Crystal	Symmetry	Functional	Result
ScPt2Si3	C2/m	r2SCAN meta-GGA	Sc 3d PDOS per atom integrated over occupied states 1.9; centre of gravity of the occupied Sc 3d states with respect to the Fermi energy -2.64 eV; Pt 5d PDOS per atom integrated over occupied states 8.9; centre of gravity of the occupied Pt 5d states with respect to the Fermi energy -4.73 eV; Si 3p PDOS per atom integrated over occupied states 2.8; centre of gravity of the occupied Si 3p states with respect to the Fermi energy -4.43 eV
Fe₂Ir₅Rh₅	P1̄, triclinic	r2SCAN meta-GGA	Fe 3d PDOS per atom integrated over occupied states 6.5; centre of gravity of the occupied Fe 3d states with respect to the Fermi energy -3.62 eV; Rh 4d PDOS per atom integrated over occupied states 8.2; centre of gravity of the occupied Rh 4d states with respect to the Fermi energy -3.20 eV; Ir 5d PDOS per atom integrated over occupied states 7.9; centre of gravity of the occupied Ir 5d states with respect to the Fermi energy -3.68 eV
K4AgCu3F12	I4/mmm	r2SCAN+U	K 3p PDOS per atom integrated over occupied states 6.0; barycentre of the filled part of the K 3p band referenced to the valence band edge Ev -11.51 eV; Ag 4d PDOS per atom integrated over occupied states 9.4; barycentre of the filled part of the Ag 4d band referenced to the valence band edge Ev -2.45 eV; Cu 3d PDOS per atom integrated over occupied states 9.1; barycentre of the filled part of the Cu 3d band referenced to the valence band edge Ev -3.47 eV
HfTa2Cr8Al	P3m1	r2SCAN meta-GGA	Al 3p PDOS per atom integrated over occupied states 2.4; centre of gravity of the occupied Al 3p states with respect to the Fermi energy -3.19 eV
B₄Ir₃Ru₂Y₂	Fmmm, orthorhombic	r2SCAN meta-GGA	B 2p PDOS per atom integrated over occupied states 2.5; centre of gravity of the occupied B 2p states with respect to the Fermi energy -4.26 eV
CrCu₅Pt₆	Immm, orthorhombic	r2SCAN meta-GGA	Cr 3d PDOS per atom integrated over occupied states 4.9; centre of gravity of the occupied Cr 3d states with respect to the Fermi energy -2.33 eV; Pt 5d PDOS per atom integrated over occupied states 9.1; centre of gravity of the occupied Pt 5d states with respect to the Fermi energy -3.28 eV; Cu 3d PDOS per atom integrated over occupied states 9.7; centre of gravity of the occupied Cu 3d states with respect to the Fermi energy -2.43 eV
P₂S₇Tl₂Y	C2/c, monoclinic	r2SCAN+rVV10	Tl 6s PDOS per atom integrated over occupied states 2.0; barycentre of the filled part of the Tl 6s band referenced to the valence band edge Ev -3.70 eV; Tl 6p PDOS per atom integrated over occupied states 0.8; Y 4d PDOS per atom integrated over occupied states 1.7; P 3p PDOS per atom integrated over occupied states 2.9; S 3p PDOS per atom integrated over occupied states 4.6
BrKO₂Te	P2₁/m, monoclinic	r2SCAN meta-GGA	K 3p PDOS per atom integrated over occupied states 6.0; barycentre of the filled part of the K 3p band referenced to the valence band edge Ev -11.74 eV; Te 5s PDOS per atom integrated over occupied states 1.4; barycentre of the filled part of the Te 5s band referenced to the valence band edge Ev -8.81 eV; Te 5p PDOS per atom integrated over occupied states 1.9; barycentre of the filled part of the Te 5p band referenced to the valence band edge Ev -4.48 eV
ordered K₁.₅Li₀.₅ZrTe₃	C2/m, monoclinic	r2SCAN+rVV10	K 3p PDOS per atom integrated over occupied states 6.0; barycentre of the filled part of the K 3p band referenced to the valence band edge Ev -14.15 eV; Zr 4d PDOS per atom integrated over occupied states 2.7; Te 5s PDOS per atom integrated over occupied states 1.8; barycentre of the filled part of the Te 5s band referenced to the valence band edge Ev -10.46 eV; Te 5p PDOS per atom integrated over occupied states 4.8
As₂FeMg₂Ru	C2/m, monoclinic	r2SCAN meta-GGA	Fe 3d PDOS per atom integrated over occupied states 6.7; centre of gravity of the occupied Fe 3d states with respect to the Fermi energy -3.20 eV; Ru 4d PDOS per atom integrated over occupied states 7.6; centre of gravity of the occupied Ru 4d states with respect to the Fermi energy -2.67 eV; As 4s PDOS per atom integrated over occupied states 1.7; centre of gravity of the occupied As 4s states with respect to the Fermi energy -12.30 eV
As₃GeP₂Zr₆	C2/m, monoclinic	r2SCAN meta-GGA	As 4s PDOS per atom integrated over occupied states 1.5; centre of gravity of the occupied As 4s states with respect to the Fermi energy -11.69 eV; As 4p PDOS per atom integrated over occupied states 3.8; centre of gravity of the occupied As 4p states with respect to the Fermi energy -3.69 eV; P 3p PDOS per atom integrated over occupied states 3.8; centre of gravity of the occupied P 3p states with respect to the Fermi energy -4.30 eV
CuF₁₂V₂	P1̄, triclinic	r2SCAN+U+rVV10	Cu 3d PDOS per atom integrated over occupied states 9.0; barycentre of the filled part of the Cu 3d band referenced to the valence band edge Ev -2.49 eV; V 3d PDOS per atom integrated over occupied states 2.6; barycentre of the filled part of the V 3d band referenced to the valence band edge Ev -4.52 eV; F 2p PDOS per atom integrated over occupied states 5.4; barycentre of the filled part of the F 2p band referenced to the valence band edge Ev -2.91 eV
Sr3Pb3Cu3O8Cl	Pm	r2SCAN+U+rVV10	O 2p PDOS per atom integrated over occupied states 5.1; centre of gravity of the occupied O 2p states with respect to the Fermi energy -3.24 eV; Cl 3p PDOS per atom integrated over occupied states 5.7; centre of gravity of the occupied Cl 3p states with respect to the Fermi energy -4.18 eV
N₂O₃Zr₃	Cm, monoclinic	r2SCAN meta-GGA	Zr 4d PDOS per atom integrated over occupied states 1.9; barycentre of the filled part of the Zr 4d band referenced to the valence band edge Ev -3.30 eV; O 2p PDOS per atom integrated over occupied states 4.9; barycentre of the filled part of the O 2p band referenced to the valence band edge Ev -3.52 eV; N 2p PDOS per atom integrated over occupied states 4.2; barycentre of the filled part of the N 2p band referenced to the valence band edge Ev -1.58 eV
BaGeZn	P6̄m2, hexagonal	r2SCAN meta-GGA	Ba 5p PDOS per atom integrated over occupied states 6.0; centre of gravity of the occupied Ba 5p states with respect to the Fermi energy -13.96 eV; Zn 3d PDOS per atom integrated over occupied states 10; centre of gravity of the occupied Zn 3d states with respect to the Fermi energy -7.51 eV; Ge 4s PDOS per atom integrated over occupied states 1.7; centre of gravity of the occupied Ge 4s states with respect to the Fermi energy -8.22 eV
COs₂Zr₄	Fd3̄m, cubic	r2SCAN meta-GGA	Zr 4d PDOS per atom integrated over occupied states 2.9; centre of gravity of the occupied Zr 4d states with respect to the Fermi energy -2.37 eV; Os 5d PDOS per atom integrated over occupied states 7.0; centre of gravity of the occupied Os 5d states with respect to the Fermi energy -2.45 eV; C 2p PDOS per atom integrated over occupied states 3.3; centre of gravity of the occupied C 2p states with respect to the Fermi energy -2.75 eV
Bi₂Cs₅Hg	C2/c, monoclinic	r2SCAN+rVV10	Cs 5p PDOS per atom integrated over occupied states 6.0; barycentre of the filled part of the Cs 5p band referenced to the valence band edge Ev -10.60 eV; Hg 5d PDOS per atom integrated over occupied states 10; barycentre of the filled part of the Hg 5d band referenced to the valence band edge Ev -7.45 eV; Bi 6s PDOS per atom integrated over occupied states 1.9; barycentre of the filled part of the Bi 6s band referenced to the valence band edge Ev -10.23 eV
Ti6CuSn2	P-62m	r2SCAN meta-GGA	Ti 3d PDOS per atom integrated over occupied states 2.9; centre of gravity of the occupied Ti 3d states with respect to the Fermi energy -1.30 eV; Cu 3d PDOS per atom integrated over occupied states 9.5; centre of gravity of the occupied Cu 3d states with respect to the Fermi energy -4.01 eV; Sn 5s PDOS per atom integrated over occupied states 1.4; centre of gravity of the occupied Sn 5s states with respect to the Fermi energy -8.03 eV
CaMoO4	C2/m	r2SCAN meta-GGA	Mo 4d PDOS per atom integrated over occupied states 3.4; barycentre of the filled part of the Mo 4d band referenced to the valence band edge Ev -3.35 eV; O 2p PDOS per atom integrated over occupied states 4.9; barycentre of the filled part of the O 2p band referenced to the valence band edge Ev -1.66 eV
FeIr₄Ti₅	P4/mmm, tetragonal	r2SCAN meta-GGA	Ti 3d PDOS per atom integrated over occupied states 2.8; centre of gravity of the occupied Ti 3d states with respect to the Fermi energy -2.82 eV; Fe 3d PDOS per atom integrated over occupied states 6.9; centre of gravity of the occupied Fe 3d states with respect to the Fermi energy -2.20 eV; Ir 5d PDOS per atom integrated over occupied states 8.0; centre of gravity of the occupied Ir 5d states with respect to the Fermi energy -3.77 eV
RbF2	I4/mmm	r2SCAN meta-GGA	Rb 4p PDOS per atom integrated over occupied states 6.0; barycentre of the filled part of the Rb 4p band referenced to the valence band edge Ev -6.51 eV; F 2p PDOS per atom integrated over occupied states 5.4; barycentre of the filled part of the F 2p band referenced to the valence band edge Ev -0.92 eV
P₃Pd	Im3̄, cubic	r2SCAN meta-GGA	Pd 4d PDOS per atom integrated over occupied states 9.0; centre of gravity of the occupied Pd 4d states with respect to the Fermi energy -4.53 eV; P 3p PDOS per atom integrated over occupied states 3.4; centre of gravity of the occupied P 3p states with respect to the Fermi energy -4.80 eV
CaPd2Sn	P63/mmc	r2SCAN meta-GGA	Pd 4d PDOS per atom integrated over occupied states 9.5; centre of gravity of the occupied Pd 4d states with respect to the Fermi energy -3.02 eV; Sn 5s PDOS per atom integrated over occupied states 1.5; centre of gravity of the occupied Sn 5s states with respect to the Fermi energy -7.68 eV; Sn 5p PDOS per atom integrated over occupied states 3.0; centre of gravity of the occupied Sn 5p states with respect to the Fermi energy -2.92 eV
CrGeS₃	R3̄, rhombohedral	r2SCAN+rVV10	Cr 3d PDOS per atom integrated over occupied states 4.7; barycentre of the filled part of the Cr 3d band referenced to the valence band edge Ev -1.95 eV; Ge 4s PDOS per atom integrated over occupied states 1.2; barycentre of the filled part of the Ge 4s band referenced to the valence band edge Ev -9.44 eV; Ge 4p PDOS per atom integrated over occupied states 2.3; S 3p PDOS per atom integrated over occupied states 4.5
Ag6RuCl12	R-3	r2SCAN+rVV10	Ag 4d PDOS per atom integrated over occupied states 9.8; centre of gravity of the occupied Ag 4d states with respect to the Fermi energy -2.61 eV; Ru 4d PDOS per atom integrated over occupied states 6.3; centre of gravity of the occupied Ru 4d states with respect to the Fermi energy -3.55 eV; Cl 3p PDOS per atom integrated over occupied states 5.4; centre of gravity of the occupied Cl 3p states with respect to the Fermi energy -3.14 eV
AlBiGa	P1̄, triclinic	r2SCAN meta-GGA	Ga 4s PDOS per atom integrated over occupied states 1.2; centre of gravity of the occupied Ga 4s states with respect to the Fermi energy -6.02 eV; Ga 4p PDOS per atom integrated over occupied states 2.0; centre of gravity of the occupied Ga 4p states with respect to the Fermi energy -3.85 eV; Al 3p PDOS per atom integrated over occupied states 1.9; Bi 6s PDOS per atom integrated over occupied states 1.8
Bi₂CoY₅	Pnma, orthorhombic	r2SCAN+rVV10	Y 4d PDOS per atom integrated over occupied states 2.1; centre of gravity of the occupied Y 4d states with respect to the Fermi energy -1.76 eV; Co 3d PDOS per atom integrated over occupied states 7.8; centre of gravity of the occupied Co 3d states with respect to the Fermi energy -1.83 eV; Bi 6s PDOS per atom integrated over occupied states 1.6; centre of gravity of the occupied Bi 6s states with respect to the Fermi energy -11.42 eV
Cl₇Cs₂KPb₂	I4/mmm, tetragonal	r2SCAN+rVV10	Cs 5p PDOS per atom integrated over occupied states 6.0; barycentre of the filled part of the Cs 5p band referenced to the valence band edge Ev -7.88 eV; K 3p PDOS per atom integrated over occupied states 6.0; barycentre of the filled part of the K 3p band referenced to the valence band edge Ev -13.83 eV; Pb 6s PDOS per atom integrated over occupied states 1.9; barycentre of the filled part of the Pb 6s band referenced to the valence band edge Ev -6.50 eV
Ni₆PSb₂	P6̄2m, hexagonal	r2SCAN meta-GGA	Ni 3d PDOS per atom integrated over occupied states 8.9; centre of gravity of the occupied Ni 3d states with respect to the Fermi energy -2.36 eV; Sb 5s PDOS per atom integrated over occupied states 1.7; centre of gravity of the occupied Sb 5s states with respect to the Fermi energy -10.79 eV; Sb 5p PDOS per atom integrated over occupied states 3.7; centre of gravity of the occupied Sb 5p states with respect to the Fermi energy -4.76 eV
Cs2NaAg3F12	R-3	r2SCAN meta-GGA	Cs 5p PDOS per atom integrated over occupied states 6.0; barycentre of the filled part of the Cs 5p band referenced to the valence band edge Ev -4.41 eV; Ag 4d PDOS per atom integrated over occupied states 8.9; barycentre of the filled part of the Ag 4d band referenced to the valence band edge Ev -2.89 eV; F 2p PDOS per atom integrated over occupied states 5.6; barycentre of the filled part of the F 2p band referenced to the valence band edge Ev -1.89 eV
Ca2AuAl3	P63/mmc	r2SCAN meta-GGA	Au 5d PDOS per atom integrated over occupied states 9.6; centre of gravity of the occupied Au 5d states with respect to the Fermi energy -5.53 eV; Al 3p PDOS per atom integrated over occupied states 2.8; centre of gravity of the occupied Al 3p states with respect to the Fermi energy -2.94 eV
Al₈Au₅La₂Si₂	Cmmm, orthorhombic	r2SCAN meta-GGA	Al 3p PDOS per atom integrated over occupied states 2.2; centre of gravity of the occupied Al 3p states with respect to the Fermi energy -3.66 eV; Si 3p PDOS per atom integrated over occupied states 2.9; centre of gravity of the occupied Si 3p states with respect to the Fermi energy -3.09 eV